- aqueous cleavage of the Si-H bond of Si(OSiH3)3-H (a cluster model of silicon's native oxide) by HF with acetic acid, associative mechanism, 3 additional explicit waters, preformed etchant complex at 1 mol/L: ωB97M-V/C-PCM//B3LYP-D4 (remark: this method missed its lab check; the change with temperature is unreliable) log10 of the per-bond transition state theory rate in s⁻¹ at 80 °C with 1 M preformed etchant complex -2.8
- gas-phase TeCl(SH) fragmentation yielding TeCl and SH: r2SCAN-D4//ωB97X-D3(BJ) (remark: not checked against measurements) bond dissociation energy at 0 K 2.23 eV
- 180° DW on (10-10) in wurtzite-type AlN, (10-10) inversion domain boundary, IDB* structure, εxx = εyy = -2% with z ∥ c: r2SCAN+rVV10 d_mean(Al) inside a domain 1.870 angstrom, mean bond length dav of Al in the domain-wall layer 1.861 angstrom, mean Al bond length at the transition state for domain-wall motion 1.854 angstrom
- pristine TiN(100), reaction RuO4 → RuO3* + O* at a full inhibitor layer of butanethiol (bound by BuSH → C4H9S* + ½ H2; 5.6 per nm²), less one molecule per cell,, lateral cell area 1.78 nm², under 10 Pa of gas: transition-state theory on r2SCAN+rVV10 (remark: not checked against measurements; from a constrained structure, not a true saddle; its electronic state is in doubt; the inhibitors move aside, over an unknown barrier; the reference layer relaxed to a lower form; the top may be a constrained point on the way into the layer; with estimated vibrations) base-10 logarithm of the reverse rate coefficient in s⁻¹ at 250 °C -34.0, base-10 logarithm of the reactive sticking coefficient, 250 °C -0.7
- β-Si3N4(0001) surface with 6.0 NH2 and 6.0 NH groups per nm², Si atom (in C4H11NSi; bonded to 2 H and N, and to N of the surface) of the adsorbed product of the step N-SiH2(NEt2)* + H → N-SiH2(NEtCHMe)* + H2 (earlier: SiH2(NEt2)2 binds at N-H and loses NEt2 as HNEt2), surface coverage 0.67 nm⁻²: PBEsol ΔSCF on r2SCAN+rVV10 geometries (remark: not checked against measurements; the product may have lower forms) core-level Si 2p3/2 binding-energy shift (relative to Si bonded to 2 H and 2 N in gaseous SiH2(NEt2)2) -1.00 eV
- charge-compensated La/Sc co-doped polar orthorhombic HfO2 (Pca2_1) with La on 3.12% and Sc on 3.12% of cation sites and vacancies on 1.56% of O sites, 0 GPa, Hf30LaScO63 quasirandom supercell, single configuration, single domain, 1-axis on the long axis, 3-axis on the polarization vector as defined from cubic fluorite: PBEsol (remark: not checked against measurements) 33 component of the piezoelectric strain tensor d -2.2 pm/V, 31 component of the piezoelectric strain tensor d -2.2 pm/V, 32 component of the piezoelectric strain tensor d -2.6 pm/V, 15 component of the piezoelectric strain tensor d -2.7 pm/V, 24 component of the piezoelectric strain tensor d 6.9 pm/V, piezoelectric strain coefficient d33,f of a laterally clamped film, along c -3.68 pm/V
- Pca2_1 ZrO2(001) ferroelectric capacitor with Si-terminated NiSi2(001) electrodes under short-circuit boundary conditions, thickness = 8 cation planes, misfit strain applied to the fluorite-type NiSi2 electrodes, abrupt interfaces and a single domain assumed, polarization w.r.t. nonpolar cubic fluorite: PBEsol on r2SCAN+rVV10 geometries (remark: the same calculation in HSE06 missed its lab check; the electrode is strained by up to 5.8%; an electrode reconstructed) EC − EF at the interface that the polarisation points away from 0.97 eV, electron Schottky barrier height with polarization pointing toward the interface 0.90 eV, Schottky barrier for holes ΦBp (P away from the contact) 2.84 eV, hole Schottky barrier height with polarization pointing toward the interface 2.91 eV
- zincblende indium antimonide in F-43m, cubic, Zn on the In site: HSE06 (remark: this method missed its lab check) highest stable defect charge state 0.00 e, lowest stable charge state -1 e
- neutral Cr atom interacting with a neutral Ag atom in vacuum, lowest-lying state found, rV(r)/(Z_1Z_2) in atomic units: scalar-relativistic r2SCAN (remark: not checked against measurements) ratio of the interatomic potential to the unscreened nuclear Coulomb repulsion at 0.6 Å 0.0376, ratio of the interatomic potential to the unscreened nuclear Coulomb repulsion at 0.7 Å 0.0243, ratio of the interatomic potential to the unscreened nuclear Coulomb repulsion at 0.8 Å 0.0162, ratio of the interatomic potential to the unscreened nuclear Coulomb repulsion at 0.9 Å 0.0111, ratio of the interatomic potential to the unscreened nuclear Coulomb repulsion at 1 Å 0.00782, ratio of the interatomic potential to the unscreened nuclear Coulomb repulsion at 1.1 Å 0.00555
- 3C-SiC in F-43m, Be on Si's site, charge -1, 1 unpaired electron: PBEsol (remark: its small supercell probably lowers the symmetry; from a small supercell, whose images affect the defect strongly) nearest-neighbor Be–C distance 1.84 angstrom, 2nd to 3rd shortest Be–C interatomic distance 1.85 angstrom, distance between Be and its 4th closest C neighbour 2.12 angstrom
- elementary step Si(CH3)2(OC(CH3)(CHC(CH3)(O)))* → Si(CH3)2* + acac* over Mo(110), acac: acetylacetonate: harmonic transition-state theory on r2SCAN+rVV10//rev-vdW-DF2 (remark: the same calculation in rev-vdW-DF2 missed its lab check on barriers) log10 of the rate constant of the forward reaction in s⁻¹ at 200 °C 11.6, log10 of the rate constant of the forward reaction in s⁻¹ at 300 °C 11.9, log10 of the rate constant of the forward reaction in s⁻¹ at 400 °C 12.0, log₁₀(k_−1/s⁻¹), reverse step, per site with θ = 1 for each reacting adsorbate, T = 300 °C 7.9
- cubic diamond (carbon), Cu substitutional, charge -2, spin 1/2, about Cs symmetry, nucleus: Cu with 6 C at 1.78 to 2.49 Å, part of the defect and with the most spin: r2SCAN on HSE06 geometries local spin population from Voronoi analysis 0.359 electrons
- gaseous AsOBr, name: bromooxoarsenic: binary-encounter-Bethe (BEB) theory on Hartree-Fock orbitals with an ωB97M-V threshold (remark: not checked against measurements) maximum of the total ionization cross section σ_ion(E) for electron collisions 8.36 Å², peak position of the electron-impact ionization cross section 70 eV
- TaN (tantalum nitride) in P-6m2, hexagonal, free-standing (11-20) slab, 0.73 nm thick,, 5 monolayers: r²SCAN (remark: magnetic here, unlike the bulk, perhaps spuriously; functionals differ widely on its moments) max. site magnetic moment 0.38 μ_B, lowest signed atom-resolved magnetic moment (positive along the largest moment) -0.37 μ_B, Σμ_i over all atoms in the 10-atom cell 0.01 μ_B
- bare anatase TiO2(101), etch step CH3Cl(g) → CH3 (on 1 O) + Cl (on 1 Ti) (CH3Cl breaking its C-Cl bond), periodic surface cell, 1.16 nm² in area: rev-vdW-DF2//r2SCAN+rVV10 (remark: not checked against measurements) barrier height measured from the adsorbed state 1.51 eV, transition-state energy relative to the separated reactants 1.00 eV, reverse barrier 1.65 eV, max_(i<j) (Ej − Ei) along the reaction path 1.51 eV
- a-HfO2/a-SiO2 MIM structure (TiN(001) electrodes, added O dose of 1.7 × 10¹⁴ atoms/cm²), O atom (bonded to 1 Al at 1.86 Å and 2 Hf at 2.07 to 2.09 Å; bonded to the added Al; 1.9 Å into the amorphous HfO2 from the electrode's outer plane) at Al on Ti's site (in the electrode's outer plane against the amorphous HfO2) in a stack: r2SCAN ΔSCF (remark: atoms' shifts narrowly missed their lab check; one small model of the interface; the oxide's binding energies are probably too high) O 1s core-electron binding energy (CEBE) from the Fermi level, with one-line calibration to experiment 530.76 eV
- N_O in amorphous In-Ga-Zn-O (In:Ga:Zn = 3:1:2), on O site, pre-defect bond distances 1.95 Å to Ga and 2.08/2.19/2.27 Å to In: DD-PBE0 (remark: a learned potential made the glass; not checked against measurements, and a related check on crystals missed; a single hole may be bound too weakly; one site in one model) effective U of the defect -0.88 eV
- dissociation of adsorbed SiH2I into adsorbed SiHI and H on the Co/Si-terminated CoSi(100) surface: harmonic transition-state theory on rev-vdW-DF2 (remark: this method missed its lab check on barriers; a bond is so stretched that an adsorbate may be little more than its pieces) log₁₀(k_−1/s⁻¹), reverse step, per site with θ = 1 for each reacting adsorbate, T = 300 °C 12.3
- gaseous C4H15O4Si4 (SMILES C[Si]1O[SiH](C)O[SiH](C)O[SiH](C)O1): ωB97M-V//ωB97X-D3(BJ) (remark: not checked against measurements) adiabatic electron affinity Eea 1.63 eV
- the gas-phase reaction Si(CH3)3(OCH3) + Si(O)(OSiH3)3 → Si(CH2)(CH3)2(OCH3) + Si(OH)(OSiH3)3, second reactant: a molecular model of a non-bridging oxygen, which is an Si-O radical; surface modeled: silica: transition-state theory with Eckart tunneling on r2SCAN-D4//ωB97X-D3(BJ) (remark: not checked against measurements; overstated, as the saddle lies below the reactants) log10 of the bimolecular rate constant in cm³/(molecule·s) at 100 °C (high-pressure limit) -12.5, log10 of the bimolecular rate constant in cm³/(molecule·s) at 200 °C (high-pressure limit) -13.6, log10 of the bimolecular rate constant in cm³/(molecule·s) at 300 °C (high-pressure limit) -14.2, log10 of the bimolecular rate constant in cm³/(molecule·s) at 400 °C (high-pressure limit) -14.7
- neutral V atom interacting with a neutral Te atom in vacuum, lowest-lying state found, central collision (b = 0), energy in the centre-of-mass frame: scalar-relativistic MP2 (remark: not checked against measurements) distance of closest approach r0 at E = 1000 eV 0.613 angstrom, distance of closest approach r0 at E = 3000 eV 0.4309 angstrom
- α-cristobalite SiO2(101) surface with a single-silanol density of 4.9 nm⁻², reaction O-SiH2I* + NH3 → O-SiH2(NH2)* + HI (co-reactant's ligand exchange; following O-H* + SiH2I2 → O-SiH2I* + HI; the grafted Si is bonded to one O of the surface), slab model with a 1.63 nm² lateral cell: r2SCAN+rVV10 (remark: not checked against measurements) E_ads before reaction (negative = bound) -0.70 eV, reaction energy after desorption of the gaseous product, relative to the separated reactants 0.03 eV, E(adsorbed products) − E(separated reactants), before desorption -0.35 eV, desorption energy E_des (gaseous product) 0.38 eV
- Si(100)(2×1)-Cl, one Cl atop each dimer atom, etch step (*Si)SiCl3 + Cl(g) → *Si• + SiCl4(g) (Cl• breaking the last Si-Si back bond; once the site has reacted with 2 Cl2; Ge in place of one of the site's Si neighbours), periodic surface cell, 1.18 nm² in area: HSE06-D3(BJ)//r2SCAN+rVV10 with a ωB97M-V cluster correction (remark: not checked against measurements; includes the strain of a crowded layer; without the halogen atom's spin-orbit coupling) E_ads before reaction (negative = bound) -0.24 eV
- an isolated pair of neutral Ni atoms, lowest electronic state found, spin-unrestricted: scalar-relativistic ωB97M-V (remark: unlike r2SCAN's) 2M_S at R = 0.5 Å 0.00, 2M_S at R = 1.2 Å 0.00, 2M_S at R = 1.3 Å 0.00